First-principles data

chalcopyrite AgGaS₂ | PBEsol | relative energy vs. the Pmn21 polymorph: -95.68 meV atom⁻¹
CaMgF₄ in Cmc2₁ | PBE+D3 | relative energy vs. the Pmn21 polymorph: -37.27 meV atom⁻¹
kesterite Cu₂ZnSnS₄ | MACE-MPA-0 (machine-learned potential) | relative energy vs. the Pmn21 polymorph: -5.44 meV atom⁻¹
Ga₂NAs in R3m | PBEsol+D3(BJ) (remark: doubtful: it includes the strain energy of another functional's geometry) | relative energy vs. the Pmn21 polymorph: 154.2 meV atom⁻¹
pyrite-type HInO₂, P213 starting geometry | PBE (remark: doubtful: it includes the strain energy of another functional's geometry) | relative energy vs. the Pmn21 polymorph: 39.80 meV atom⁻¹
tetragonal SnO | rev-vdW-DF2 | relative energy vs. the Pmn21 polymorph: -79.22 meV atom⁻¹
1T-WTe₂ | LDA (remark: doubtful: it includes the strain energy of another functional's geometry) | relative energy vs. the Pmn21 polymorph: 218.0 meV atom⁻¹
CdMnTe₂ in P4/mmm | MACE-MPA-0 (machine-learned potential) (remark: not the ground state) | relative energy vs. the Pmn21 polymorph: 132.9 meV atom⁻¹
CuAu-ordered AlGaAs₂ in P4̄m2 | PBE (remark: doubtful: it includes the strain energy of another functional's geometry) | relative energy vs. the Pmn21 polymorph: -8.33 meV atom⁻¹